DFT results

## La2Ni2Te in R-3m
r2SCAN results
ΔE_f: -0.88 eV per atom

## SrAl₂Ge₂ in #164
r2SCAN+rVV10 results
ΔE_f: -0.49 eV per atom

## Ca₅Al₆ in #65
r2SCAN+rVV10 results
ΔE_f: -0.26 eV per atom

## Hg2ZnTe3 in I-4m2
r2SCAN results
ΔE_f: -0.31 eV per atom

## ScSbO4 in P-421m
r2SCAN results
ΔE_f: -2.55 eV per atom

## LiSc₃Se₄ in #166
r2SCAN results
ΔE_f: -1.82 eV per atom

## elemental silicon (Si) in #74
r2SCAN results
ΔE_f: 0.04 eV per atom

## Cs₂Mg₃W₄O₁₆ in #122
r2SCAN+U results
ΔE_f: -2.45 eV per atom

## MgSeO4 in Cmcm
HSE06 results
ΔE_f: -1.41 eV per atom
measured: MgSeO4 (phase not stated): formation enthalpy = -968.51 kJ/mol (298 K)

## lead(II) metasilicate (PbSiO₃) in #221
r2SCANh results
ΔE_f: -1.96 eV per atom
measured: PbSiO3 (alamosite, P2/c): formation enthalpy = -1144.9 kJ/mol, or -2.3732 eV/atom (298.15 K)

## LaVSb₃ in #57
r2SCAN+rVV10 results
ΔE_f: -0.74 eV per atom

## ordered CuSe₀.₇₅S₀.₂₅ in #156
r2SCAN+rVV10 results
ΔE_f: -0.12 eV per atom

## HgPbSb in #187
r2SCAN+rVV10 results
ΔE_f: 0.07 eV per atom

## (NH₄)₂HfBr₆ in #225
rev-vdW-DF2 results
ΔE_f: -0.80 eV per atom

## Ti₄CP₃ in #164
r2SCAN results
ΔE_f: -1.18 eV per atom

## Ag₂MnO₃ in #92
r2SCAN+U results
ΔE_f: -0.90 eV per atom

## ZnMnS₂ in #122
HSE06 results
ΔE_f: -1.08 eV per atom

## digold sulfide (Au₂S) in #224
r2SCANh results
ΔE_f: -0.14 eV per atom

## Ga₄GeSi₂As₆Se₃ in #5
r2SCAN results
ΔE_f: -0.32 eV per atom

## YSiHBrF₃ in #10
r2SCAN results
ΔE_f: -2.65 eV per atom

## Ta₄CrSi₃ in #140, no spin
r2SCAN results
ΔE_f: -0.55 eV per atom

## ordered LaZr₀.₅Ti₀.₅O₂N in #4
r2SCAN results
ΔE_f: -2.98 eV per atom

## SnGe3B12 in Imm2
r2SCAN results
ΔE_f: 0.03 eV per atom

## In2Ga3O7 in C2/m
r2SCAN results
ΔE_f: -1.90 eV per atom